{"formula": "non-crystalline SiO2 with 4.1 surface OH groups per square nanometer", "case": "(cyclopentadienyl)tris(dimethylamido)hafnium adsorbed on a full inhibitor layer of pivalic acid (bound by tBuCOOH + OH* → C5H9O2* + H2O; 2.8 per nm²), less one molecule per cell,, 1.45 nm² surface unit cell", "xc": "transition-state theory on HSE06-D3(BJ)//r²SCAN+rVV10", "remark": "not checked against measurements; one patch of a glass that a learned potential made; the slab has a lower form; with estimated vibrations", "Arrhenius activation energy of molecular desorption (250 °C) [eV]": 0.95, "log10 of the rate constant of molecular desorption in s⁻¹ (150 °C)": 7.7, "log10 of the rate constant of molecular desorption in s⁻¹ (250 °C)": 9.9, "log10 of the rate constant of molecular desorption in s⁻¹ (350 °C)": 11.4}